Task: estimate the DFT (r2SCAN) result for Cu5In [P-62m, no. 189].
Answer: density 9.162 g/cm³, mean distance to the nearest neighbour 2.585 Å, lattice constant a 4.597 Å, lattice constant c 4.284 Å and mean distance from In to its 12 nearest neighbours 2.681 Å

Q: What does hybrid DFT (HSE06) give for Co2Cu6NiPt [Pm, no. 6]?
A: The density of states within about 0.4 eV of the Fermi level is 0.296 states/eV per atom, the spin polarisation near the Fermi level is -18.43 % and the largest spin moment on one atom is 2.152 μB.

Q: What does DFT (r2SCAN) give for ordered HgSe0.5S0.5 [P-4m2, no. 115] (superlattice with a 2 + 2 repeat)?
A: The volume is 27.9 Å³/atom.

Task: estimate the rev-vdW-DF2 result for an isolated sheet of CNbSe2Ta.
Answer: energy of formation -0.80 eV/atom

Q: What does DFT (PBEsol) give for MoRh2Ta [P4/mmm, no. 123] (superlattice with a 1 + 1 repeat)?
A: The energy of formation is -0.32 eV/atom.

Q: What does SCAN give for ordered KAu2As0.5P0.5 [I-4, no. 82] (superlattice with a 1 + 1 repeat) (remark: doubtful: it includes the strain energy of another functional's geometry)?
A: The energy of formation is -0.43 eV/atom.

Task: estimate the DFT (r2SCAN) result for AgCuPd3Sb [Pmma, no. 51] (superlattice with a 2 + 2 repeat).
Answer: density of states within about 0.4 eV of the Fermi level 0.397 states/eV per atom

Q: What does PET-OMat-S (machine-learned potential) give for Y4PdPtAl2 [Pmm2] (1 + 1 superlattice)?
A: The energy of formation is -0.74 eV/atom.

Q: What does DFT (PBEsol) give for ordered Ba0.5Sr0.5PbBr [R-3m, no. 166] (superlattice with a 2 + 2 repeat)?
A: The volume is 34.9 Å³/atom.

Task: estimate the RS-DDH result for Ba2ZnHgO4 [P21/m] (2 + 2 superlattice).
Answer: theoretical band gap 4.82 eV

Task: estimate the optB88-vdW result for Pd3Sn [Pmmn, no. 59] (remark: doubtful: it includes the strain energy of another functional's geometry).
Answer: energy of formation -0.43 eV/atom

Q: What does PET-OMat-S (machine-learned potential) give for CoNi3Se2S2 [Cmm2] (1 + 1 superlattice)?
A: The volume is 17.9 Å³/atom.

Task: estimate the EAM (force field) result for FeMoPt2 [P4/mmm, no. 123].
Answer: elastic constant C44 70.18 GPa, highest zone-centre vibration of the computed cell 213.7 cm⁻¹, Poisson's ratio (Hill average) 0.388, longitudinal speed of sound in a polycrystal 4.106 km/s, transverse speed of sound in a polycrystal 1.757 km/s and elastic Debye temperature 243.7 K

Q: What does hybrid DFT (HSE06) give for AsLu2N [R-3m, no. 166] (remark: doubtful: it includes the strain energy of another functional's geometry)?
A: The energy of formation is -1.56 eV/atom.

Task: estimate the GAM result for Mn3OTi3 [P-31m, no. 162] (superlattice with a 2 + 2 repeat).
Answer: density of states within about 0.4 eV of the Fermi level 0.777 states/eV per atom, spin polarisation near the Fermi level -13.83 % and largest spin moment on one atom 3.385 μB

Task: estimate the DFT (r2SCAN) result for C2FeLa [Cc, no. 9].
Answer: density of states within about 0.4 eV of the Fermi level 0.397 states/eV per atom, spin polarisation near the Fermi level -45.02 % and largest spin moment on one atom 1.599 μB

Q: What does RPA@r²SCAN give for AuCu2S2 [I4/mmm, no. 139] (remark: doubtful: it includes the strain energy of another functional's geometry)?
A: The energy of formation is -0.15 eV/atom.

Q: What does SevenNet-l3i5 (machine-learned potential) give for CaCo2SiGe [I4mm]?
A: The energy of formation is -0.57 eV/atom.

Q: What does hybrid DFT (HSE06) give for AuCdSc2 [P4/mmm, no. 123]?
A: The theoretical band gap is 0.00 eV.

Q: What does DFT (r2SCAN) give for Ge2NiPdPt2 [P3m1, no. 156]?
A: The lattice constant a is 4.009 Å, the lattice constant c is 6.500 Å, the density is 12.86 g/cm³, the mean distance to the nearest neighbour is 2.453 Å and the mean distance from Ge to its 7 nearest neighbours is 2.477 Å.

Task: estimate the v2-sregTM result for Ru6Al5Ge [Cmmm].
Answer: density of states within about 0.4 eV of the Fermi level 0.677 states/eV per atom

Q: What does DFT (PBEsol) give for MnPd2Pt2Ni3 [I4mm] (1 + 1 superlattice)?
A: The density of states within about 0.4 eV of the Fermi level is 1.324 states/eV per atom, the spin polarisation near the Fermi level is -16.93 % and the largest spin moment on one atom is 3.498 μB.

Q: What does hybrid DFT (HSE06) give for ordered In0.5Ga0.5P [Cmmm, no. 65] (superlattice with a 1 + 1 repeat)?
A: The density is 4.224 g/cm³, the mean distance to the nearest neighbour is 2.417 Å, the lattice constant a is 9.618 Å, the lattice constant b is 10.05 Å, the lattice constant c is 4.010 Å and the mean distance from In to its 4 nearest neighbours is 2.546 Å.

Q: What does hybrid DFT (HSE06) give for BaSrC4 [C2/m] (2 + 2 superlattice)?
A: The volume is 21.3 Å³/atom.